GGA-PBEsol predicts that D022 niobium trialuminide (I4/mmm, #139) (+1.5% [110]/[001] shear strain) has a lowest optical phonon at the zone centre (negative if imaginary) of 173.9 cm⁻¹.

DFT-LDA gives MgSnO2 (P4mm, #99) a calculated smallest direct gap of 1.832 eV.

GGA-PBEsol predicts that K2La2SiC3O12 (Pm) has a shortest distance from C to its first shell of neighbours of 1.274 Å and a longest distance from C to its first shell of neighbours of 1.306 Å.

PET-OMAD-S (machine-learned potential) gives ordered W0.5Mo0.5Al5 (P312, #149) a bulk modulus of 133 GPa.